Calculated properties

We ran ωB97M-V//ωB97X-D3(BJ) on the gas-phase abstraction Ru(acac)3 + CH3 → Ru(CH3C(O)CHC(CH2)O)(acac)2 + CH4 (acac: acetylacetonate) (remark: this method missed its lab check on transition metals' reaction enthalpies) and found that its heat of reaction ΔH at 298 K is -48.1 kJ mol⁻¹, its Gibbs free energy change for the reaction at 100 °C and 1 bar is -44.4 kJ mol⁻¹, its Gibbs free energy change for the reaction at 200 °C and 1 bar is -43.4 kJ mol⁻¹, its Gibbs free energy change for the reaction at 300 °C and 1 bar is -42.3 kJ mol⁻¹ and its Gibbs free energy change for the reaction at 400 °C and 1 bar is -41.2 kJ mol⁻¹.
We ran PBE0-D3(BJ)//ωB97X-D3(BJ) on the homogeneous gas reaction in which TaH(CH3)3Cl and SiH4 swap ligands to yield TaH2(CH3)3 and SiH3Cl (remark: not checked against measurements) and found that its heat of reaction ΔH at 298 K is 92.3 kJ mol⁻¹.
When the gas-phase protolysis Nb((CH3)3CN)(N(CH3)2)3 + H2O2 → Nb((CH3)3CN)(N(CH3)2)2(OOH) + HN(CH3)2 is calculated with r²SCAN-D4//ωB97X-D3(BJ) (remark: the same calculation in ωB97M-V missed its lab check on transition metals' reaction enthalpies), the heat of reaction ΔH at 298 K is -74.4 kJ mol⁻¹.
We ran r²SCAN-D4//ωB97X-D3(BJ) on the gas-phase reaction In(CH3O)2(CH3) + CH3OH → In(CH3O)3 + CH4 and found that its heat of reaction ΔH at 298 K is -30.1 kJ mol⁻¹.
We ran PW6B95-D3(BJ)//ωB97X-D3(BJ) on the gas-phase ligand exchange WH3(O)F + SiH4 → WH4(O) + SiH3F (remark: not checked against measurements) and found that its heat of reaction ΔH at 298 K is 75.0 kJ mol⁻¹.
We ran r²SCAN-D4//ωB97X-D3(BJ) on the homogeneous gas reaction in which Ga(C2H5)3 and Ga(CH3)3 swap ligands to yield Ga(C2H5)2(CH3) and Ga(C2H5)(CH3)2 (remark: not checked against measurements) and found that its heat of reaction ΔH at 298 K is -0.5 kJ mol⁻¹.
We ran r²SCAN-D4//ωB97X-D3(BJ) on the gas-phase protolysis Pt(CH3)3Cp + HBr → Pt(CH3)2CpBr + CH4 (remark: the same calculation in ωB97M-V missed its lab check on transition metals' reaction enthalpies) and found that its heat of reaction ΔH at 298 K is -97.9 kJ mol⁻¹.
We ran r²SCAN-D4//ωB97X-D3(BJ) on the gas-phase reaction Mo(CO)5 + SiF(OH)(OSiH3)2 → MoH(OSiF(OSiH3)2)(CO)5 (second reactant: a molecular model of a silanol beside a fluoride; surface modeled: silica) (remark: not checked against measurements; the path may end in a higher isomer of the product) and found that its heat of reaction ΔH at 298 K is -12.9 kJ mol⁻¹.
When the gas-phase abstraction Rh(EtCp)(chd) + CH3 → Rh(cyclo[CH2CHCHCHCHCH])(EtCp) + CH4 (chd: 1,3-cyclohexadiene) is calculated with r²SCAN-D4//ωB97X-D3(BJ) (remark: the same calculation in ωB97M-V missed its lab check on transition metals' reaction enthalpies), the heat of reaction ΔH at 298 K is -87.8 kJ mol⁻¹.
When the gas-phase protolysis TiFI3 + HI → TiI4 + HF is calculated with r²SCAN-D4//ωB97X-D3(BJ) (remark: the same calculation in ωB97M-V missed its lab check on transition metals' reaction enthalpies), the heat of reaction ΔH at 298 K is 37.4 kJ mol⁻¹.
When the gas-phase oxidative addition TaHCp2 + H2O → TaH2Cp2(OH) is calculated with ωB97M-V//ωB97X-D3(BJ) (remark: this method missed its lab check on transition metals' reaction enthalpies; strong spin-orbit coupling is left out; the path may end in a higher isomer of the product), the heat of reaction ΔH at 298 K is -125.6 kJ mol⁻¹, the Gibbs free energy change for the reaction at 100 °C and 1 bar is -63.1 kJ mol⁻¹, the Gibbs free energy change for the reaction at 200 °C and 1 bar is -46.5 kJ mol⁻¹, the Gibbs free energy change for the reaction at 300 °C and 1 bar is -30.0 kJ mol⁻¹ and the Gibbs free energy change for the reaction at 400 °C and 1 bar is -13.7 kJ mol⁻¹.
When the gas-phase abstraction pathway from MoCl4 + SiCl3 to MoCl3 + SiCl4 is calculated with PBE0-D3(BJ)//ωB97X-D3(BJ) (remark: the same calculation in ωB97M-V missed its lab check on transition metals' reaction enthalpies), the heat of reaction ΔH at 298 K is -111.9 kJ mol⁻¹.
When the gas-phase protolysis Cu(hfac)(vtms) + HI → Cu(vtms)I + Hhfac (Hhfac: hexafluoroacetylacetone (enol), hfac: hexafluoroacetylacetonate, vtms: vinyltrimethylsilane, SiC5H12) is calculated with PBE0-D3(BJ)//ωB97X-D3(BJ) (remark: the same calculation in ωB97M-V missed its lab check on transition metals' reaction enthalpies), the heat of reaction ΔH at 298 K is -16.6 kJ mol⁻¹.
When the homogeneous gas reaction in which WH2Br3 and AlH3 swap ligands to yield WH3Br2 and AlH2Br is calculated with r²SCAN-D4//ωB97X-D3(BJ) (remark: not checked against measurements; strong spin-orbit coupling is left out), the heat of reaction ΔH at 298 K is -43.7 kJ mol⁻¹.
We ran PBE0-D3(BJ)//ωB97X-D3(BJ) on Rh(Me-amd)(CO) + HF → RhH(Me-amd)F(CO) (oxidative addition, gas phase) (Me-amd: N,N'-dimethylacetamidinate) (remark: the same calculation in ωB97M-V missed its lab check on transition metals' reaction enthalpies) and found that its heat of reaction ΔH at 298 K is -57.4 kJ mol⁻¹.
We ran PW6B95-D3(BJ)//ωB97X-D3(BJ) on the homogeneous gas reaction in which In(CH3)Cl2 and Al(CH3)3 swap ligands to yield In(CH3)2Cl and Al(CH3)2Cl (remark: not checked against measurements) and found that its heat of reaction ΔH at 298 K is -42.5 kJ mol⁻¹.